Computed values

## rock-salt SrS, 3 GPa
HSE06@PBE results
calculated smallest direct gap: 3.961 eV
measured: SrS (NaCl type, Fm-3m) at ambient pressure: smallest direct gap 4.83 eV (single crystal, 2 K, direct gap at X point)

## LiNbO2 (space group P6_3/mmc, no. 194), -1% equibiaxial strain in (0001)
HSE06@PBE results
calculated smallest direct gap: 2.456 eV

## BeSO4 (space group I-4), at 2 GPa
HSE06@PBE results
calculated smallest direct gap: 9.323 eV

## Sr2LaTaO6 (space group Pmm2), at 2 GPa
HSE06@PBE results
calculated smallest direct gap: 4.226 eV